Relaxed structures from a DFT study of F on O's site next to Fe on Ga's site in Ga2O3 (C2/m)

They can include metastable forms and reference structures, such as a clean host or a free molecule. Learned potentials proposed many of the starting structures, and made any amorphous part.

A periodic cell (FFeGa67O101, net moment 4 μB), relaxed in DD-r2SCAN (26.5% exact exchange):
170
Lattice="-3.3153 -4.5262 -11.2031 -1.3831 -12.0698 5.6015 -10.7797 6.0349 -5.6015" pbc="T T T"
Ga -13.389 1.508 -15.154
O -12.946 -4.529 -13.393
O -12.948 -1.511 -13.392
O -12.941 1.508 -13.391
Ga -10.095 -0.006 -12.854
Ga -10.095 -3.024 -12.845
O -9.105 -4.534 -12.551
O -9.114 -1.517 -12.559
Ga -13.3 -6.033 -12.235
Ga -13.3 -3.017 -12.245
Ga -13.29 -0.001 -12.241
O -11.411 -6.036 -11.556
O -5.331 -4.531 -11.564
O -11.427 -3.023 -11.559
O -11.422 -0.009 -11.559
O -7.363 -6.034 -10.872
O -13.461 -7.545 -10.846
O -13.473 -4.527 -10.849
O -7.381 -3.034 -10.835
O -13.465 -1.512 -10.848
Ga -11.583 -10.57 -10.172
Ga -11.6 -7.554 -10.16
Ga -5.486 -6.035 -10.164
Ga -11.614 -4.515 -10.17
Ga -5.498 -3.02 -10.167
Ga -11.591 -1.506 -10.165
Ga -11.589 1.508 -10.163
O -9.688 -7.564 -9.8
O -3.598 -6.033 -9.839
O -9.709 -4.509 -9.833
O -9.694 -1.514 -9.827
O -9.706 1.499 -9.828
Ga -8.77 -6.031 -9.738
Ga -8.707 -0.001 -9.559
Ga -8.682 -9.087 -9.539
Ga -8.697 -3.011 -9.534
O -11.935 -12.075 -9.015
O -11.945 -9.067 -9.028
O -5.857 -7.529 -9.006
O -11.942 -6.025 -9.032
O -5.845 -4.531 -9.016
O -11.939 -3.013 -9.013
O -5.846 -1.519 -9.007
O -11.939 -0.001 -9.013
O -11.921 3.023 -9.012
F -8.206 -5.886 -7.951
O -8.255 -12.105 -7.787
O -8.175 -9.181 -7.828
O -8.272 -3.011 -7.763
O -8.251 0.012 -7.794
Ga -5.406 -10.565 -7.253
Ga -11.488 -9.059 -7.263
Ga -11.507 -6.031 -7.264
Ga -5.38 -4.519 -7.257
Ga -11.476 -3.014 -7.255
Ga -11.481 0.002 -7.252
Ga -5.398 -13.579 -7.248
Ga -5.39 -7.546 -7.239
Ga -5.389 -1.508 -7.248
Ga -11.468 3.018 -7.25
O -4.408 -12.073 -6.972
O -10.5 -10.567 -6.971
O -4.409 -9.059 -6.975
O -10.547 -7.534 -7.02
O -4.401 -6.03 -6.973
O -10.479 -4.532 -6.996
O -4.399 -3.013 -6.964
O -10.492 -1.505 -6.963
O -10.492 1.507 -6.961
O -10.484 4.527 -6.966
Ga -8.6 -13.588 -6.628
Ga -8.589 -10.58 -6.638
Fe -8.627 -7.604 -6.594
Ga -2.504 -3.017 -6.637
Ga -8.596 -1.472 -6.636
Ga -8.595 1.518 -6.637
Ga -8.639 -4.419 -6.508
O -6.718 -13.599 -5.953
O -12.803 -9.057 -5.954
O -12.808 -6.02 -5.954
O -6.729 -4.509 -5.989
O -6.719 -1.503 -5.958
O -6.718 1.507 -5.953
O -6.699 -10.597 -5.942
O -6.681 -7.519 -5.931
O -8.76 -12.106 -5.239
O -8.745 -9.193 -5.187
O -8.755 -5.902 -5.246
O -2.677 -4.526 -5.245
O -8.767 -2.966 -5.208
O -2.668 -1.506 -5.244
O -8.763 0.01 -5.242
O -8.759 3.015 -5.241
Ga -6.884 -12.075 -4.559
Ga -6.899 -9.064 -4.56
Ga -12.951 -7.545 -4.566
Ga -6.887 -6.038 -4.579
Ga -6.866 -3.002 -4.555
Ga -6.883 0.01 -4.565
Ga -6.889 3.016 -4.561
O -11.045 -7.544 -4.256
O -4.985 -15.094 -4.233
O -4.987 -12.084 -4.231
O -4.999 -9.054 -4.23
O -4.99 -6.029 -4.237
O -11.076 -4.514 -4.246
O -4.979 -3.011 -4.241
O -11.078 -1.499 -4.24
O -4.989 0.001 -4.23
O -11.078 1.516 -4.236
Ga -4.015 -7.544 -3.955
Ga -10.079 -6.022 -3.963
Ga -4.004 -4.527 -3.958
Ga -3.993 -1.503 -3.96
Ga -10.094 0.008 -3.95
Ga -10.083 3.017 -3.951
Ga -4.001 -13.586 -3.947
Ga -4.022 -10.565 -3.95
Ga -10.083 -9.071 -3.948
Ga -10.109 -3.004 -3.927
O -7.202 -10.58 -3.393
O -7.256 -7.539 -3.416
O -7.198 -4.511 -3.418
O -7.224 -1.499 -3.415
O -7.229 1.506 -3.405
O -3.539 -13.578 -2.187
O -3.556 -10.562 -2.189
O -9.641 -9.052 -2.183
O -3.555 -7.544 -2.192
O -9.635 -6.028 -2.197
O -3.548 -4.528 -2.197
O -9.627 -3.013 -2.181
O -3.544 -1.51 -2.198
O -3.553 1.505 -2.189
Ga -6.781 -7.54 -1.658
Ga -6.784 -1.507 -1.66
Ga -6.766 -10.562 -1.636
Ga -6.768 -4.522 -1.65
O -5.792 -9.046 -1.36
O -5.789 -6.034 -1.374
O -11.868 -4.523 -1.367
O -5.786 -12.074 -1.347
O -5.788 -3.007 -1.346
Ga -3.88 -3.026 -1.058
Ga -3.882 0.002 -1.056
Ga -3.894 -12.069 -1.034
Ga -3.897 -9.049 -1.04
Ga -9.973 -7.54 -1.045
Ga -3.896 -6.037 -1.04
Ga -9.974 -4.527 -1.038
O -2.021 -9.052 -0.362
O -8.107 -7.545 -0.364
O -2.027 -6.033 -0.362
O -8.099 -4.52 -0.363
O -2.017 -3.013 -0.356
O -10.141 -6.037 0.349
O -4.061 -4.52 0.346
O -4.064 -10.555 0.361
O -4.063 -7.544 0.36
Ga -2.193 -10.558 1.04
Ga -2.193 -7.542 1.036
Ga -2.196 -4.522 1.046
O -6.381 -6.048 1.339
O -6.38 -9.055 1.363
Ga -5.391 -10.557 1.65
Ga -5.392 -7.548 1.656
O -2.519 -12.073 2.189
O -2.528 -9.052 2.19
O -2.517 -6.038 2.182
Ga -2.069 -12.069 3.952

A periodic cell (FFeGa67O101, charge +2, net moment 4 μB), relaxed in r2SCAN:
170
Lattice="-3.3555 -4.5596 -11.2827 -1.3864 -12.1589 5.6413 -10.8701 6.0794 -5.6413" pbc="T T T"
Ga -13.525 1.515 -15.265
O -13.065 -4.556 -13.477
O -13.065 -1.518 -13.485
O -13.06 1.516 -13.492
Ga -10.18 -3.041 -12.929
Ga -10.178 -0.003 -12.938
O -9.191 -4.568 -12.638
O -9.183 -1.52 -12.649
Ga -13.423 -6.072 -12.32
Ga -13.411 -3.033 -12.328
Ga -13.407 -0.001 -12.332
O -5.39 -4.568 -11.655
O -11.515 -6.076 -11.621
O -11.523 -3.039 -11.631
O -11.516 0.003 -11.639
O -7.435 -6.082 -10.978
O -13.583 -7.596 -10.917
O -13.585 -4.562 -10.917
O -7.447 -3.051 -10.932
O -13.575 -1.52 -10.926
Ga -5.545 -6.083 -10.263
Ga -11.671 -10.634 -10.236
Ga -11.711 -7.595 -10.243
Ga -11.712 -4.544 -10.232
Ga -5.564 -3.058 -10.24
Ga -11.687 -1.519 -10.231
Ga -11.692 1.51 -10.232
O -9.783 -7.588 -9.859
O -3.65 -6.085 -9.909
O -9.792 -4.525 -9.883
O -9.777 -1.517 -9.894
O -9.783 1.511 -9.907
Ga -8.845 -6.049 -9.839
Ga -8.77 -9.097 -9.633
Ga -8.763 -3.018 -9.615
Ga -8.789 -0.001 -9.6
O -12.019 -12.142 -9.071
O -12.012 -9.105 -9.068
O -5.957 -7.595 -9.101
O -12.016 -6.084 -9.063
O -5.938 -4.583 -9.088
O -12.046 -3.038 -9.067
O -5.926 -1.548 -9.068
O -12.044 -0.003 -9.072
O -12.026 3.037 -9.082
F -8.302 -6 -7.998
O -8.305 -12.154 -7.836
O -8.361 -9.027 -7.779
O -8.311 -3.019 -7.834
O -8.303 0.021 -7.836
Ga -5.428 -7.604 -7.356
Ga -5.448 -13.679 -7.302
Ga -5.454 -10.64 -7.304
Ga -11.568 -9.135 -7.302
Ga -11.567 -6.061 -7.3
Ga -5.447 -4.566 -7.323
Ga -11.566 -3.029 -7.302
Ga -5.452 -1.533 -7.296
Ga -11.571 0.005 -7.3
Ga -11.561 3.043 -7.307
O -4.463 -12.154 -7.013
O -10.556 -10.634 -7.006
O -4.467 -9.115 -7.008
O -10.485 -7.594 -7.02
O -4.466 -6.088 -7.011
O -10.538 -4.562 -7.039
O -4.462 -3.055 -7.009
O -10.572 -1.515 -7.005
O -10.572 1.523 -7.012
O -10.564 4.563 -7.029
Ga -8.664 -13.699 -6.691
Ga -2.541 -3.044 -6.7
Ga -8.666 -1.474 -6.682
Ga -8.666 1.533 -6.664
Ga -8.677 -10.707 -6.626
Fe -8.696 -7.692 -6.575
Ga -8.694 -4.433 -6.614
O -6.873 -7.568 -6.102
O -6.784 -13.683 -5.996
O -6.801 -10.612 -5.994
O -12.89 -9.108 -6.01
O -12.887 -6.093 -6.01
O -6.828 -4.606 -6.036
O -6.788 -1.529 -5.987
O -6.778 1.523 -5.978
O -8.863 -6.161 -5.384
O -8.834 -12.172 -5.263
O -2.701 -4.557 -5.291
O -2.702 -1.527 -5.295
O -8.837 0.009 -5.271
O -8.825 3.05 -5.271
O -8.841 -9.159 -5.221
O -8.843 -3.031 -5.25
Ga -6.95 -12.197 -4.569
Ga -13.085 -7.604 -4.595
Ga -6.921 -6.068 -4.599
Ga -6.946 -3.013 -4.574
Ga -6.948 0.017 -4.579
Ga -6.936 3.046 -4.578
Ga -6.943 -9.181 -4.528
O -5.045 -15.211 -4.27
O -5.048 -12.165 -4.27
O -5.046 -9.119 -4.285
O -11.156 -7.61 -4.304
O -5.036 -6.091 -4.295
O -11.141 -4.563 -4.3
O -5.047 -3.052 -4.272
O -11.176 -1.509 -4.256
O -5.039 0.001 -4.264
O -11.174 1.525 -4.255
Ga -4.06 -13.688 -3.981
Ga -4.056 -10.646 -3.979
Ga -4.035 -7.608 -3.982
Ga -10.194 -6.092 -3.971
Ga -4.039 -4.567 -3.995
Ga -4.05 -1.524 -4.006
Ga -10.176 0.008 -3.968
Ga -10.166 3.039 -3.977
Ga -10.21 -9.133 -3.924
Ga -10.195 -3.026 -3.947
O -7.288 -7.599 -3.475
O -7.318 -4.569 -3.458
O -7.303 -10.677 -3.409
O -7.311 -1.51 -3.43
O -7.294 1.529 -3.418
O -3.577 -13.687 -2.214
O -3.577 -10.647 -2.212
O -9.684 -9.11 -2.183
O -3.582 -7.607 -2.209
O -9.684 -6.078 -2.218
O -3.584 -4.576 -2.22
O -9.697 -3.033 -2.19
O -3.569 -1.529 -2.237
O -3.563 1.519 -2.221
Ga -6.834 -7.604 -1.675
Ga -6.839 -4.561 -1.672
Ga -6.843 -1.516 -1.667
Ga -6.829 -10.656 -1.632
O -5.839 -12.177 -1.369
O -5.842 -9.124 -1.396
O -5.847 -6.081 -1.388
O -11.958 -4.557 -1.387
O -5.848 -3.04 -1.368
Ga -3.927 -12.168 -1.059
Ga -3.926 -9.128 -1.053
Ga -3.933 -6.092 -1.055
Ga -3.916 -3.049 -1.093
Ga -3.91 -0.002 -1.092
Ga -10.046 -7.59 -1.028
Ga -10.056 -4.558 -1.043
O -2.03 -9.13 -0.362
O -8.153 -7.585 -0.354
O -2.043 -6.077 -0.357
O -8.16 -4.554 -0.35
O -2.038 -3.042 -0.373
O -4.086 -10.65 0.347
O -4.093 -7.603 0.352
O -10.212 -6.071 0.358
O -4.098 -4.551 0.351
Ga -2.204 -10.635 1.043
Ga -2.213 -7.593 1.05
Ga -2.203 -4.562 1.027
O -6.41 -9.112 1.374
O -6.396 -6.057 1.417
Ga -5.426 -10.639 1.648
Ga -5.415 -7.597 1.668
O -2.534 -12.158 2.194
O -2.548 -9.12 2.202
O -2.596 -6.063 2.212
Ga -2.078 -12.158 3.972

A periodic cell (FFeGa67O101, charge +1, net moment 5 μB), relaxed in r2SCAN:
170
Lattice="-3.3555 -4.5596 -11.2827 -1.3864 -12.1589 5.6413 -10.8701 6.0794 -5.6413" pbc="T T T"
Ga -13.519 1.52 -15.26
O -13.055 -4.56 -13.482
O -13.055 -1.519 -13.485
O -13.05 1.522 -13.488
Ga -10.182 -3.045 -12.937
Ga -10.183 -0.004 -12.945
O -9.191 -1.524 -12.652
O -9.19 -4.568 -12.636
Ga -13.419 -6.074 -12.32
Ga -13.409 -3.037 -12.33
Ga -13.403 0.001 -12.33
O -11.513 -6.08 -11.628
O -5.391 -4.566 -11.645
O -11.52 -3.045 -11.634
O -11.515 -0.002 -11.638
O -7.435 -6.084 -10.957
O -13.585 -7.599 -10.921
O -13.584 -4.563 -10.923
O -7.451 -3.052 -10.921
O -13.572 -1.521 -10.927
Ga -11.683 -10.645 -10.243
Ga -11.711 -7.606 -10.238
Ga -5.543 -6.083 -10.24
Ga -11.71 -4.55 -10.236
Ga -5.562 -3.048 -10.236
Ga -11.684 -1.519 -10.234
Ga -11.69 1.517 -10.233
O -9.785 -7.617 -9.869
O -3.644 -6.079 -9.905
O -9.788 -4.546 -9.879
O -9.772 -1.526 -9.894
O -9.781 1.514 -9.906
Ga -8.85 -6.079 -9.817
Ga -8.77 -9.14 -9.628
Ga -8.767 -3.034 -9.599
Ga -8.785 -0.001 -9.616
O -12.036 -12.157 -9.077
O -12.043 -9.125 -9.085
O -5.933 -7.59 -9.074
O -12.04 -6.078 -9.083
O -5.933 -4.573 -9.08
O -12.043 -3.039 -9.073
O -5.925 -1.532 -9.073
O -12.04 -0.002 -9.075
O -12.026 3.042 -9.078
F -8.306 -6.054 -7.975
O -8.312 -12.182 -7.852
O -8.318 -9.146 -7.845
O -8.329 -3.045 -7.816
O -8.309 0.011 -7.845
Ga -5.45 -13.678 -7.302
Ga -5.448 -10.638 -7.306
Ga -11.589 -9.13 -7.314
Ga -5.427 -7.599 -7.308
Ga -11.598 -6.074 -7.309
Ga -5.44 -4.557 -7.313
Ga -11.57 -3.037 -7.304
Ga -5.448 -1.522 -7.302
Ga -11.574 0.001 -7.301
Ga -11.565 3.04 -7.302
O -4.458 -12.157 -7.016
O -10.574 -10.637 -7.018
O -4.45 -9.122 -7.016
O -10.585 -7.593 -7.048
O -4.447 -6.074 -7.018
O -10.559 -4.571 -7.042
O -4.453 -3.041 -7.014
O -10.576 -1.519 -7.009
O -10.577 1.519 -7.014
O -10.571 4.561 -7.021
Ga -8.67 -13.696 -6.686
Ga -8.667 -10.692 -6.688
Ga -2.539 -3.04 -6.69
Ga -8.669 -1.486 -6.684
Ga -8.669 1.527 -6.676
Fe -8.716 -7.722 -6.597
Ga -8.716 -4.454 -6.557
O -6.784 -13.686 -5.995
O -6.787 -10.634 -5.998
O -12.903 -9.117 -5.999
O -6.781 -7.578 -6.014
O -12.908 -6.076 -5.998
O -6.808 -4.575 -6.031
O -6.784 -1.525 -5.993
O -6.779 1.519 -5.992
O -8.836 -12.168 -5.282
O -8.847 -6.045 -5.33
O -2.701 -4.557 -5.286
O -2.702 -1.521 -5.288
O -8.837 0.007 -5.278
O -8.832 3.042 -5.278
O -8.841 -9.159 -5.242
O -8.845 -3.009 -5.241
Ga -6.949 -12.171 -4.585
Ga -6.928 -9.137 -4.573
Ga -13.072 -7.598 -4.594
Ga -6.93 -6.079 -4.61
Ga -6.934 -3.022 -4.578
Ga -6.945 0.01 -4.59
Ga -6.946 3.039 -4.588
O -5.042 -15.206 -4.262
O -5.043 -12.164 -4.265
O -5.031 -9.12 -4.269
O -11.148 -7.595 -4.291
O -5.03 -6.082 -4.276
O -11.158 -4.55 -4.282
O -5.034 -3.044 -4.27
O -11.174 -1.504 -4.259
O -5.037 -0.003 -4.262
O -11.169 1.527 -4.259
Ga -4.053 -13.684 -3.975
Ga -4.048 -10.646 -3.976
Ga -4.034 -7.601 -3.981
Ga -10.172 -6.068 -3.981
Ga -4.037 -4.565 -3.987
Ga -4.04 -1.521 -3.992
Ga -10.173 0.01 -3.971
Ga -10.165 3.041 -3.975
Ga -10.197 -9.127 -3.945
Ga -10.199 -3.021 -3.945
O -7.306 -7.596 -3.454
O -7.29 -4.559 -3.45
O -7.294 -10.649 -3.429
O -7.3 -1.511 -3.435
O -7.296 1.52 -3.427
O -3.571 -13.68 -2.206
O -3.573 -10.644 -2.206
O -9.697 -9.116 -2.192
O -3.572 -7.603 -2.208
O -9.696 -6.074 -2.213
O -3.57 -4.568 -2.215
O -9.698 -3.033 -2.19
O -3.567 -1.526 -2.221
O -3.571 1.515 -2.212
Ga -6.83 -10.641 -1.653
Ga -6.834 -7.597 -1.673
Ga -6.831 -4.559 -1.669
Ga -6.839 -1.519 -1.669
O -5.84 -12.163 -1.371
O -5.839 -9.117 -1.386
O -5.838 -6.079 -1.385
O -11.964 -4.556 -1.38
O -5.839 -3.036 -1.362
Ga -3.927 -9.122 -1.052
Ga -3.927 -6.086 -1.053
Ga -3.913 -3.051 -1.077
Ga -3.912 -0.002 -1.074
Ga -3.931 -12.161 -1.047
Ga -10.051 -7.592 -1.042
Ga -10.057 -4.56 -1.044
O -2.033 -9.124 -0.361
O -8.164 -7.595 -0.361
O -2.041 -6.077 -0.357
O -8.163 -4.555 -0.359
O -2.035 -3.039 -0.359
O -4.093 -4.554 0.349
O -4.094 -10.64 0.355
O -4.093 -7.602 0.353
O -10.22 -6.077 0.353
Ga -2.208 -10.634 1.047
Ga -2.211 -7.593 1.047
Ga -2.206 -4.557 1.046
O -6.423 -9.124 1.371
O -6.418 -6.087 1.375
Ga -5.43 -10.642 1.656
Ga -5.428 -7.61 1.657
O -2.546 -12.158 2.202
O -2.553 -9.117 2.204
O -2.572 -6.072 2.206
Ga -2.081 -12.158 3.977

A periodic cell (FFeGa67O101, net moment 4 μB), relaxed in r2SCAN:
170
Lattice="-3.3555 -4.5596 -11.2827 -1.3864 -12.1589 5.6413 -10.8701 6.0794 -5.6413" pbc="T T T"
Ga -13.512 1.519 -15.259
O -13.056 -4.562 -13.487
O -13.056 -1.522 -13.487
O -13.05 1.519 -13.486
Ga -10.19 -3.046 -12.939
Ga -10.191 -0.005 -12.948
O -9.202 -1.528 -12.651
O -9.192 -4.566 -12.642
Ga -13.419 -6.077 -12.324
Ga -13.42 -3.039 -12.333
Ga -13.41 -0.002 -12.329
O -11.515 -6.081 -11.636
O -5.387 -4.564 -11.644
O -11.53 -3.045 -11.638
O -11.525 -0.009 -11.639
O -7.434 -6.079 -10.952
O -13.579 -7.601 -10.926
O -13.592 -4.561 -10.927
O -7.452 -3.056 -10.915
O -13.584 -1.523 -10.927
Ga -11.684 -10.647 -10.243
Ga -11.702 -7.609 -10.232
Ga -5.54 -6.08 -10.235
Ga -11.717 -4.55 -10.24
Ga -5.553 -3.043 -10.238
Ga -11.693 -1.517 -10.236
Ga -11.69 1.519 -10.234
O -9.775 -7.621 -9.866
O -3.638 -6.078 -9.907
O -9.797 -4.542 -9.898
O -9.781 -1.526 -9.895
O -9.793 1.51 -9.896
Ga -8.85 -6.076 -9.804
Ga -8.759 -9.153 -9.599
Ga -8.776 -3.034 -9.599
Ga -8.787 -0.001 -9.625
O -12.047 -12.164 -9.08
O -12.055 -9.132 -9.091
O -5.924 -7.585 -9.072
O -12.051 -6.072 -9.093
O -5.91 -4.564 -9.081
O -12.051 -3.036 -9.077
O -5.912 -1.531 -9.072
O -12.051 -0.002 -9.077
O -12.034 3.045 -9.077
F -8.267 -5.927 -8.005
O -8.247 -9.239 -7.873
O -8.319 -12.195 -7.843
O -8.336 -3.032 -7.818
O -8.315 0.012 -7.849
Ga -5.449 -13.68 -7.301
Ga -5.456 -10.643 -7.306
Ga -11.582 -9.124 -7.315
Ga -5.446 -7.602 -7.293
Ga -11.599 -6.079 -7.315
Ga -5.432 -4.552 -7.311
Ga -11.574 -3.036 -7.308
Ga -5.44 -1.519 -7.302
Ga -11.579 0.002 -7.306
Ga -11.566 3.041 -7.304
O -10.621 -7.591 -7.066
O -4.452 -12.162 -7.024
O -10.591 -10.645 -7.022
O -4.454 -9.124 -7.026
O -4.447 -6.076 -7.024
O -10.569 -4.566 -7.048
O -4.442 -3.035 -7.015
O -10.583 -1.516 -7.015
O -10.582 1.518 -7.013
O -10.574 4.56 -7.018
Ga -8.676 -13.69 -6.677
Ga -8.666 -10.661 -6.686
Ga -2.531 -3.039 -6.686
Ga -8.672 -1.483 -6.684
Ga -8.671 1.529 -6.686
Fe -8.703 -7.664 -6.638
Ga -8.714 -4.453 -6.558
O -6.777 -13.699 -5.993
O -6.758 -10.674 -5.982
O -12.907 -9.123 -5.995
O -6.752 -7.575 -5.977
O -12.911 -6.066 -5.995
O -6.788 -4.543 -6.028
O -6.778 -1.514 -5.997
O -6.777 1.519 -5.994
O -8.835 -12.195 -5.278
O -8.831 -5.952 -5.291
O -2.705 -4.559 -5.285
O -2.695 -1.517 -5.284
O -8.837 0.01 -5.281
O -8.833 3.038 -5.281
O -8.822 -9.257 -5.232
O -8.842 -2.987 -5.247
Ga -6.943 -12.165 -4.59
Ga -6.96 -9.132 -4.593
Ga -13.056 -7.6 -4.597
Ga -6.948 -6.082 -4.612
Ga -6.926 -3.024 -4.585
Ga -6.942 0.01 -4.596
Ga -6.948 3.039 -4.593
O -5.029 -15.205 -4.261
O -5.031 -12.173 -4.259
O -5.045 -9.12 -4.26
O -11.137 -7.6 -4.283
O -5.036 -6.075 -4.267
O -11.166 -4.549 -4.275
O -5.024 -3.033 -4.268
O -11.169 -1.51 -4.267
O -5.033 0.001 -4.258
O -11.168 1.527 -4.264
Ga -4.038 -13.686 -3.973
Ga -4.059 -10.642 -3.976
Ga -10.165 -9.137 -3.975
Ga -4.052 -7.6 -3.981
Ga -10.16 -6.067 -3.991
Ga -4.041 -4.561 -3.984
Ga -10.193 -3.026 -3.953
Ga -4.029 -1.514 -3.986
Ga -10.176 0.008 -3.976
Ga -10.165 3.039 -3.976
O -7.273 -10.658 -3.418
O -7.326 -7.594 -3.443
O -7.269 -4.545 -3.442
O -7.293 -1.51 -3.439
O -7.298 1.517 -3.43
O -3.561 -13.679 -2.202
O -3.578 -10.639 -2.204
O -9.709 -9.119 -2.199
O -3.577 -7.599 -2.208
O -9.702 -6.073 -2.213
O -3.57 -4.562 -2.213
O -9.695 -3.035 -2.196
O -3.565 -1.522 -2.214
O -3.574 1.516 -2.205
Ga -6.821 -10.641 -1.651
Ga -6.836 -7.596 -1.674
Ga -6.822 -4.555 -1.664
Ga -6.838 -1.518 -1.673
O -5.832 -12.163 -1.359
O -5.839 -9.112 -1.374
O -5.836 -6.08 -1.386
O -11.961 -4.557 -1.379
O -5.835 -3.029 -1.357
Ga -10.051 -7.595 -1.054
Ga -3.912 -3.049 -1.067
Ga -3.913 0.001 -1.065
Ga -3.925 -12.159 -1.044
Ga -3.929 -9.116 -1.049
Ga -3.929 -6.082 -1.048
Ga -10.052 -4.561 -1.047
O -2.036 -9.119 -0.362
O -8.168 -7.6 -0.365
O -2.042 -6.078 -0.361
O -8.161 -4.553 -0.363
O -2.033 -3.035 -0.357
O -10.218 -6.08 0.35
O -4.093 -4.553 0.347
O -4.095 -10.634 0.361
O -4.095 -7.6 0.36
Ga -2.207 -10.636 1.048
Ga -2.208 -7.597 1.044
Ga -2.211 -4.556 1.053
O -6.427 -9.122 1.375
O -6.426 -6.091 1.352
Ga -5.43 -10.635 1.663
Ga -5.431 -7.604 1.67
O -2.545 -12.161 2.204
O -2.554 -9.119 2.205
O -2.544 -6.082 2.198
Ga -2.079 -12.158 3.977
